Calculated properties

- V_N defect in the interface region of Si3N4 on Si(001), 3.7 Å into the amorphous Si3N4 from interface 1, total charge +2, reaction: H in the N vacancy → the vacancy + H on a nearby anion: r2SCAN meta-GGA (remark: one path at one site in one model; more than one step, with one saddle converged; the products have a lower arrangement; only H's modes are counted; not checked against measurements) ZPE correction to the forward barrier (H) -0.082 eV, zero-point vibrational energy (ZPVE) correction to the forward barrier height, deuterium case -0.058 eV, ZPE(transition state) − ZPE(final state) for hydrogen -0.152 eV, zero-point correction to the reverse barrier with deuterium -0.108 eV, zero-point energy of the products minus that of the reactants, with hydrogen 0.071 eV, reaction ZPE change, products minus reactants, with D 0.050 eV
- a Si dangling bond (backed by two O and one Si) near the interface of SiO2 on Si0.75Ge0.25(110) strained to Si, 1.4 Å into the amorphous SiO2 from interface 1, total charge 0, reaction: Si-H + H′2 → Si-H′ + HH′: r2SCAN meta-GGA (remark: one path at one site in one model; only H's modes are counted; the same calculation in HSE06 missed its lab check) ZPE correction to the forward barrier (H) -0.048 eV, zero-point vibrational energy (ZPVE) correction to the forward barrier height, deuterium case -0.034 eV, ZPE(transition state) − ZPE(final state) for hydrogen 0.011 eV, zero-point correction to the reverse barrier with deuterium 0.008 eV, zero-point energy of the products minus that of the reactants, with hydrogen -0.060 eV, reaction ZPE change, products minus reactants, with D -0.042 eV
- regular O atom near the a-SiO2/a-InGaZnO4 interface (model 2), 1.8 Å into the amorphous SiO2 from interface 2, total charge +1, reaction: O-H → H on another O, sought towards the channel's middle: r2SCAN meta-GGA (remark: one path at one site in one model; only H's modes are counted; not checked against measurements) ZPE correction to the forward barrier (H) -0.035 eV, zero-point vibrational energy (ZPVE) correction to the forward barrier height, deuterium case -0.025 eV, ZPE(transition state) − ZPE(final state) for hydrogen -0.037 eV, zero-point correction to the reverse barrier with deuterium -0.026 eV, zero-point energy of the products minus that of the reactants, with hydrogen 0.001 eV, reaction ZPE change, products minus reactants, with D 0.001 eV
- threefold-coordinated Ga with a dangling bond, bonded to two As and one O, near the interface of Al2O3 on the Ga-terminated GaAs(001) surface, 0.8 Å into the GaAs from interface 1, the upper cation-terminated (001) face of GaAs against Al2O3, total charge +1, reaction: Ga-H → bare Ga + H in a nearby bond: r2SCAN meta-GGA (remark: one path at one site in one model; the bonds that change differ from those named; the products have a lower arrangement; only H's modes are counted, with one too many at the saddle; not checked against measurements) ZPE correction to the forward barrier (H) -0.001 eV, zero-point vibrational energy (ZPVE) correction to the forward barrier height, deuterium case -0.001 eV, ZPE(transition state) − ZPE(final state) for hydrogen -0.009 eV, zero-point correction to the reverse barrier with deuterium -0.007 eV, zero-point energy of the products minus that of the reactants, with hydrogen 0.008 eV, reaction ZPE change, products minus reactants, with D 0.006 eV
- threefold-coordinated Ge atom with one dangling bond and three Ge neighbours, near the interface between GeO2 and Ge(001), 0.9 Å into the Ge from interface 1, total charge 0, reaction: Ge-H + H2O → Ge-OH + H2: r2SCAN meta-GGA (remark: one path at one site in one model; the products have a lower arrangement; only H's modes are counted; not checked against measurements) ZPE correction to the forward barrier (H) -0.158 eV, zero-point vibrational energy (ZPVE) correction to the forward barrier height, deuterium case -0.112 eV, ZPE(transition state) − ZPE(final state) for hydrogen -0.046 eV, zero-point correction to the reverse barrier with deuterium -0.032 eV, zero-point energy of the products minus that of the reactants, with hydrogen -0.112 eV, reaction ZPE change, products minus reactants, with D -0.079 eV
- near-interface dangling-bond defect on a Si atom bonded to three other Si atoms, in HfO2/SiO2 on (001) silicon, 0.4 Å into the Si from interface 1, the upper (001) face of Si against SiO2, total charge +1, reaction: Si-H → bare Si + H in a nearby bond: r2SCAN meta-GGA (remark: one path at one site in one model; the products have a lower arrangement; only H's modes are counted; the same calculation in HSE06 missed its lab check) ZPE correction to the forward barrier (H) -0.065 eV, zero-point vibrational energy (ZPVE) correction to the forward barrier height, deuterium case -0.046 eV, ZPE(transition state) − ZPE(final state) for hydrogen -0.076 eV, zero-point correction to the reverse barrier with deuterium -0.053 eV, zero-point energy of the products minus that of the reactants, with hydrogen 0.011 eV, reaction ZPE change, products minus reactants, with D 0.008 eV
- an O vacancy near the interface of amorphous Al2O3 on amorphous In3GaZn2O8, 1.3 Å into the amorphous In3GaZn2O8 from interface 1, total charge +2, reaction: H in the O vacancy + H on a nearby anion → the vacancy + H2: r2SCAN meta-GGA (remark: one path at one site in one model; only H's modes are counted; not checked against measurements) ZPE correction to the forward barrier (H) -0.086 eV, zero-point vibrational energy (ZPVE) correction to the forward barrier height, deuterium case -0.061 eV, ZPE(transition state) − ZPE(final state) for hydrogen 0.002 eV, zero-point correction to the reverse barrier with deuterium 0.002 eV, zero-point energy of the products minus that of the reactants, with hydrogen -0.088 eV, reaction ZPE change, products minus reactants, with D -0.063 eV
- an O vacancy near the interface of amorphous Al2O3 on bixbyite In2O3(001), 0.0 Å into the bixbyite In2O3 from interface 1, total charge +1, reaction: H in the O vacancy → the vacancy + H on a nearby anion: r2SCAN meta-GGA (remark: one path at one site in one model; the products have a lower arrangement; only H's modes are counted; not checked against measurements) ZPE correction to the forward barrier (H) -0.044 eV, zero-point vibrational energy (ZPVE) correction to the forward barrier height, deuterium case -0.031 eV, ZPE(transition state) − ZPE(final state) for hydrogen -0.172 eV, zero-point correction to the reverse barrier with deuterium -0.121 eV, zero-point energy of the products minus that of the reactants, with hydrogen 0.128 eV, reaction ZPE change, products minus reactants, with D 0.090 eV
- Si dangling bond with two N and one O back bonds near the Si(001)/Si2N2O interface, 3.4 Å into the amorphous Si2N2O from interface 2, total charge 0, reaction: Si• + H2O → Si-OH + H: r2SCAN meta-GGA (remark: one path at one site in one model; the bonds that change differ from those named; the released atom ends up bonded, not free; only H's modes are counted; not checked against measurements) ZPE correction to the forward barrier (H) -0.231 eV, zero-point vibrational energy (ZPVE) correction to the forward barrier height, deuterium case -0.164 eV, ZPE(transition state) − ZPE(final state) for hydrogen -0.102 eV, zero-point correction to the reverse barrier with deuterium -0.072 eV, zero-point energy of the products minus that of the reactants, with hydrogen -0.129 eV, reaction ZPE change, products minus reactants, with D -0.092 eV
- a regular Si-Si bond near the interface of SiO2 on Si(001), 0.2 Å into the amorphous SiO2 from interface 2, total charge +1, reaction: Si-H-Si → Si-Si + H on a nearby anion: r2SCAN meta-GGA (remark: one path at one site in one model; the products have a lower arrangement; only H's modes are counted; not checked against measurements) ZPE correction to the forward barrier (H) -0.101 eV, zero-point vibrational energy (ZPVE) correction to the forward barrier height, deuterium case -0.072 eV, ZPE(transition state) − ZPE(final state) for hydrogen -0.181 eV, zero-point correction to the reverse barrier with deuterium -0.128 eV, zero-point energy of the products minus that of the reactants, with hydrogen 0.079 eV, reaction ZPE change, products minus reactants, with D 0.056 eV
- threefold-coordinated Si atom with one dangling bond and three C neighbours, near the interface between SiO2 and 4H-SiC(11-20), 0.8 Å into the 4H-SiC from interface 2, total charge 0, reaction: Si-H → H in one of that atom's back bonds: r2SCAN meta-GGA (remark: one path at one site in one model; an end point may not be fully relaxed; only H's modes are counted; the same calculation in HSE06 missed its lab check) ZPE correction to the forward barrier (H) -0.071 eV, zero-point vibrational energy (ZPVE) correction to the forward barrier height, deuterium case -0.050 eV, ZPE(transition state) − ZPE(final state) for hydrogen -0.089 eV, zero-point correction to the reverse barrier with deuterium -0.063 eV, zero-point energy of the products minus that of the reactants, with hydrogen 0.018 eV, reaction ZPE change, products minus reactants, with D 0.013 eV
- an N vacancy near the interface of SiO2 on the polar faces of Al0.25Ga0.75N, 1.3 Å into the Al0.25Ga0.75N from interface 1, the metal face, (0001), of Al0.25Ga0.75N against SiO2, total charge +2, reaction: H in the N vacancy → the vacancy + H on a nearby anion: r2SCAN meta-GGA (remark: one path at one site in one model; may include a change elsewhere in the stack; only H's modes are counted; not checked against measurements) ZPE correction to the forward barrier (H) -0.047 eV, zero-point vibrational energy (ZPVE) correction to the forward barrier height, deuterium case -0.033 eV, ZPE(transition state) − ZPE(final state) for hydrogen -0.169 eV, zero-point correction to the reverse barrier with deuterium -0.119 eV, zero-point energy of the products minus that of the reactants, with hydrogen 0.122 eV, reaction ZPE change, products minus reactants, with D 0.086 eV
- N-Si2 dangling bond near the polar GaN/Si3N4 interfaces, 4.8 Å into the amorphous Si3N4 from interface 2, the N face, (000-1), of GaN against Si3N4, total charge 0, reaction: N-H + H′2 → N-H′ + HH′: r2SCAN meta-GGA (remark: one path at one site in one model; more than one step, with one saddle converged; only H's modes are counted; not checked against measurements) ZPE correction to the forward barrier (H) -0.098 eV, zero-point vibrational energy (ZPVE) correction to the forward barrier height, deuterium case -0.070 eV, ZPE(transition state) − ZPE(final state) for hydrogen -0.098 eV, zero-point correction to the reverse barrier with deuterium -0.069 eV, zero-point energy of the products minus that of the reactants, with hydrogen 0.000 eV, reaction ZPE change, products minus reactants, with D 0.000 eV
- an O vacancy near the interface of HfO2/SiO2 on Si0.75Ge0.25(001) strained to Si, 0.7 Å into the amorphous SiO2 from interface 1, the upper (001) face of Si0.75Ge0.25 against SiO2, total charge +1, reaction: among the atoms of Si-H-Si, a step that breaks Si-H and forms Si-Si and O-H: r2SCAN meta-GGA (remark: one path at one site in one model; a more direct path may be much lower; the products have a lower arrangement; only H's modes are counted; not checked against measurements) ZPE correction to the forward barrier (H) -0.066 eV, zero-point vibrational energy (ZPVE) correction to the forward barrier height, deuterium case -0.046 eV, ZPE(transition state) − ZPE(final state) for hydrogen -0.168 eV, zero-point correction to the reverse barrier with deuterium -0.119 eV, zero-point energy of the products minus that of the reactants, with hydrogen 0.102 eV, reaction ZPE change, products minus reactants, with D 0.072 eV
- vacant O site near the boundary between non-crystalline HfO2 and non-crystalline InGaZn4O7, 0.9 Å into the amorphous InGaZn4O7 from interface 2, total charge +1, reaction: H in the O vacancy → the vacancy + H on a nearby anion: r2SCAN meta-GGA (remark: one path at one site in one model; an end point may not be fully relaxed; only H's modes are counted; not checked against measurements) ZPE correction to the forward barrier (H) -0.066 eV, zero-point vibrational energy (ZPVE) correction to the forward barrier height, deuterium case -0.046 eV, ZPE(transition state) − ZPE(final state) for hydrogen -0.178 eV, zero-point correction to the reverse barrier with deuterium -0.126 eV, zero-point energy of the products minus that of the reactants, with hydrogen 0.112 eV, reaction ZPE change, products minus reactants, with D 0.080 eV
- vacant O site near the boundary between non-crystalline Al2O3 and non-crystalline InGaZn4O7, 1.3 Å into the amorphous Al2O3 from interface 2, total charge +1, reaction: H in the O vacancy → the vacancy + H on a nearby anion: r2SCAN meta-GGA (remark: one path at one site in one model; the products have a lower arrangement; only H's modes are counted; not checked against measurements) ZPE correction to the forward barrier (H) -0.080 eV, zero-point vibrational energy (ZPVE) correction to the forward barrier height, deuterium case -0.056 eV, ZPE(transition state) − ZPE(final state) for hydrogen -0.158 eV, zero-point correction to the reverse barrier with deuterium -0.112 eV, zero-point energy of the products minus that of the reactants, with hydrogen 0.078 eV, reaction ZPE change, products minus reactants, with D 0.055 eV
- an O vacancy near the interface of amorphous Al2O3 on amorphous InGa3Zn2O8, 1.1 Å into the amorphous InGa3Zn2O8 from interface 1, total charge +2, reaction: H in the O vacancy + H on a nearby anion → the vacancy + H2: r2SCAN meta-GGA (remark: one path at one site in one model; the reactants have a lower arrangement; only H's modes are counted; not checked against measurements) ZPE correction to the forward barrier (H) -0.100 eV, zero-point vibrational energy (ZPVE) correction to the forward barrier height, deuterium case -0.071 eV, ZPE(transition state) − ZPE(final state) for hydrogen 0.025 eV, zero-point correction to the reverse barrier with deuterium 0.018 eV, zero-point energy of the products minus that of the reactants, with hydrogen -0.125 eV, reaction ZPE change, products minus reactants, with D -0.089 eV
- threefold-coordinated C atom with one dangling bond and three Si neighbours, near the interface between Al2O3 and 4H-SiC(0001), 1.0 Å into the 4H-SiC from interface 2, the C face, (000-1), of 4H-SiC against Al2O3, total charge +1, reaction: C-H → bare C + H in a nearby bond: r2SCAN meta-GGA (remark: one path at one site in one model; the products have a lower arrangement; only H's modes are counted; the same calculation in HSE06 missed its lab check) ZPE correction to the forward barrier (H) -0.151 eV, zero-point vibrational energy (ZPVE) correction to the forward barrier height, deuterium case -0.107 eV, ZPE(transition state) − ZPE(final state) for hydrogen -0.141 eV, zero-point correction to the reverse barrier with deuterium -0.100 eV, zero-point energy of the products minus that of the reactants, with hydrogen -0.010 eV, reaction ZPE change, products minus reactants, with D -0.007 eV
- missing N atom near the interface of an Al2SiO5 film on GaN(0001), 1.5 Å into the GaN from interface 1, the Ga face, (0001), of GaN against Al2SiO5, total charge +2, reaction: H in the N vacancy → the vacancy + H on a nearby anion: r2SCAN meta-GGA (remark: one path at one site in one model; only H's modes are counted; not checked against measurements) ZPE correction to the forward barrier (H) -0.049 eV, zero-point vibrational energy (ZPVE) correction to the forward barrier height, deuterium case -0.034 eV, ZPE(transition state) − ZPE(final state) for hydrogen -0.196 eV, zero-point correction to the reverse barrier with deuterium -0.138 eV, zero-point energy of the products minus that of the reactants, with hydrogen 0.147 eV, reaction ZPE change, products minus reactants, with D 0.104 eV
- intact In–O bond near the amorphous Al2O3/amorphous InGaZnO4 interface, 2.0 Å into the amorphous InGaZnO4 from interface 1, total charge 0, reaction: In-O + H2 → In-H + H-O: r2SCAN meta-GGA (remark: one path at one site in one model; the bonds that change differ from those named; only H's modes are counted; not checked against measurements) ZPE correction to the forward barrier (H) -0.030 eV, zero-point vibrational energy (ZPVE) correction to the forward barrier height, deuterium case -0.021 eV, ZPE(transition state) − ZPE(final state) for hydrogen -0.127 eV, zero-point correction to the reverse barrier with deuterium -0.090 eV, zero-point energy of the products minus that of the reactants, with hydrogen 0.097 eV, reaction ZPE change, products minus reactants, with D 0.068 eV
- As DB (AsGaIn back-bonded) near Al2O3/In0.5Ga0.5As(001) with As termination, 1.4 Å into the In0.5Ga0.5As from interface 2, the lower As-terminated (001) face of In0.5Ga0.5As against Al2O3, total charge 0, reaction: among the atoms of As• + HF, a step that breaks As-H and forms As-H: r2SCAN meta-GGA (remark: one path at one site in one model; a more direct path may be much lower; more than one step, with one saddle converged; the products have a lower arrangement; only H's modes are counted; not checked against measurements) ZPE correction to the forward barrier (H) -0.111 eV, zero-point vibrational energy (ZPVE) correction to the forward barrier height, deuterium case -0.079 eV, ZPE(transition state) − ZPE(final state) for hydrogen -0.108 eV, zero-point correction to the reverse barrier with deuterium -0.076 eV, zero-point energy of the products minus that of the reactants, with hydrogen -0.004 eV, reaction ZPE change, products minus reactants, with D -0.003 eV
- single oxygen vacancy near the interface between (100)-oriented orthorhombic HfO2 and the amorphous SiO2 beneath it, 0.7 Å into the orthorhombic HfO2 from interface 1, total charge +1, reaction: H in the O vacancy → the vacancy + H on a nearby anion: r2SCAN meta-GGA (remark: one path at one site in one model; only H's modes are counted; not checked against measurements) ZPE correction to the forward barrier (H) 0.032 eV, zero-point vibrational energy (ZPVE) correction to the forward barrier height, deuterium case 0.023 eV, ZPE(transition state) − ZPE(final state) for hydrogen -0.069 eV, zero-point correction to the reverse barrier with deuterium -0.049 eV, zero-point energy of the products minus that of the reactants, with hydrogen 0.101 eV, reaction ZPE change, products minus reactants, with D 0.071 eV
- V_O defect in the interface region of HfO2 on Ge(001), 0.4 Å into the amorphous HfO2 from interface 1, the upper (001) face of Ge against HfO2, total charge +1, reaction: H in the O vacancy → the vacancy + H on a nearby anion: r2SCAN meta-GGA (remark: one path at one site in one model; may include a change elsewhere in the stack; only H's modes are counted; not checked against measurements) ZPE correction to the forward barrier (H) -0.048 eV, zero-point vibrational energy (ZPVE) correction to the forward barrier height, deuterium case -0.034 eV, ZPE(transition state) − ZPE(final state) for hydrogen -0.197 eV, zero-point correction to the reverse barrier with deuterium -0.139 eV, zero-point energy of the products minus that of the reactants, with hydrogen 0.150 eV, reaction ZPE change, products minus reactants, with D 0.106 eV
- Si dangling bond with two N and one O back bonds near the Si(001)/Si4O5N2 interface, 1.9 Å into the amorphous Si4O5N2 from interface 1, total charge 0, reaction: Si• + H2 → Si-H + H: r2SCAN meta-GGA (remark: one path at one site in one model; only H's modes are counted; not checked against measurements) ZPE correction to the forward barrier (H) -0.093 eV, zero-point vibrational energy (ZPVE) correction to the forward barrier height, deuterium case -0.066 eV, ZPE(transition state) − ZPE(final state) for hydrogen -0.045 eV, zero-point correction to the reverse barrier with deuterium -0.032 eV, zero-point energy of the products minus that of the reactants, with hydrogen -0.048 eV, reaction ZPE change, products minus reactants, with D -0.034 eV
- an O vacancy near the interface of amorphous HfO2 on amorphous InGa3Zn2O8, 5.5 Å into the amorphous HfO2 from interface 2, total charge +2, reaction: H in the O vacancy + H on a nearby anion → the vacancy + H2: r2SCAN meta-GGA (remark: one path at one site in one model; only H's modes are counted; not checked against measurements) ZPE correction to the forward barrier (H) -0.090 eV, zero-point vibrational energy (ZPVE) correction to the forward barrier height, deuterium case -0.064 eV, ZPE(transition state) − ZPE(final state) for hydrogen -0.038 eV, zero-point correction to the reverse barrier with deuterium -0.027 eV, zero-point energy of the products minus that of the reactants, with hydrogen -0.052 eV, reaction ZPE change, products minus reactants, with D -0.037 eV
- a regular O atom near the interface of amorphous Al2O3 on β-Ga2O3(-201), 1.0 Å into the amorphous Al2O3 from interface 2, total charge +1, reaction: O-H → H on another O, sought towards the channel's middle: r2SCAN meta-GGA (remark: one path at one site in one model; only H's modes are counted; not checked against measurements) ZPE correction to the forward barrier (H) -0.148 eV, zero-point vibrational energy (ZPVE) correction to the forward barrier height, deuterium case -0.105 eV, ZPE(transition state) − ZPE(final state) for hydrogen -0.135 eV, zero-point correction to the reverse barrier with deuterium -0.096 eV, zero-point energy of the products minus that of the reactants, with hydrogen -0.012 eV, reaction ZPE change, products minus reactants, with D -0.009 eV
- O vacancy near the a-Al2O3/ZnO(11-20) interface, 0.5 Å into the ZnO from interface 1, total charge +1, reaction: H in the O vacancy → the vacancy + H on a nearby anion: r2SCAN meta-GGA (remark: one path at one site in one model; only H's modes are counted; not checked against measurements) ZPE correction to the forward barrier (H) -0.033 eV, zero-point vibrational energy (ZPVE) correction to the forward barrier height, deuterium case -0.023 eV, ZPE(transition state) − ZPE(final state) for hydrogen -0.174 eV, zero-point correction to the reverse barrier with deuterium -0.123 eV, zero-point energy of the products minus that of the reactants, with hydrogen 0.141 eV, reaction ZPE change, products minus reactants, with D 0.100 eV